First-principles data

LDA run on LiSbSe₂ in R3̄m finished: hole mass (harmonic mean over directions) = 0.693 m_e
r²SCAN+rVV10 run on AlGa₃P₄ in R3m finished: hole mass (harmonic mean over directions) = 0.277 m_e
PBEsol run on Na2FeO3 in Cmc21, +1% biaxial strain in the (001) plane, other dimensions held (remark: doubtful: the gap is so narrow that the bands may be inverted) finished: hole mass (harmonic mean over directions) = 1.806 m_e
r2SCAN run on Al₂In₃Sc₂N₇ in R3m, +1.5% [0001] uniaxial strain, lateral dimensions fixed finished: hole mass (harmonic mean over directions) = 0.607 m_e, energy relative to the unstrained cell = 3.184 meV/atom, uniaxial stress, positive in tension = 6.551 GPa
GLLB-SC run on SnSi₂Ge₃ in C222₁ finished: hole mass (harmonic mean over directions) = 0.117 m_e
SCAN run on AlGa₂SbAs₂ in Cm, biaxially strained by +1% in the (001) plane finished: hole mass (harmonic mean over directions) = 0.114 m_e
PBEsol run on Mg4Zn4S5Se3 in R3m finished: hole mass (harmonic mean over directions) = 0.430 m_e
PBEsol run on WSrBa₂O₆ in R3̄ (remark: doubtful) finished: hole mass (harmonic mean over directions) = 2.717 m_e
rev-vdW-DF2 run on alpha-MgSO₄, biaxially strained by -0.5% in the (001) plane finished: hole mass (harmonic mean over directions) = 2.012 m_e
LAK run on AlLa₃O₆ in Pm finished: hole mass (harmonic mean over directions) = 5.262 m_e
PBEsol run on SnCe₂O₆ in P3̄m1 (remark: doubtful) finished: hole mass (harmonic mean over directions) = 1.947 m_e
LDA run on Zn₃CdSe₄ in P4̄3m, at the lattice parameters of CdZn₃S₄ finished: hole mass (harmonic mean over directions) = 0.237 m_e
PBE run on AlGaN₂ in P3m1 finished: hole mass (harmonic mean over directions) = 0.673 m_e
SCAN run on Sn₂PbSrO₆ in I4̄2m finished: hole mass (harmonic mean over directions) = 1.565 m_e
PBE run on LiInO2 in P-6m2 finished: hole mass (harmonic mean over directions) = 1.528 m_e, shear modulus (Hill average) = 45.73 GPa, Young's modulus (Hill average) = 121.1 GPa, Poisson's ratio (Hill average) = 0.324, longitudinal speed of sound in a polycrystal = 5.916 km/s
r²SCAN+D3(BJ) run on wurtzite ZnSe finished: hole mass (harmonic mean over directions) = 0.336 m_e [observed: ZnSe (zincblende, F-43m): hole mass 0.6 m_e (300 K)]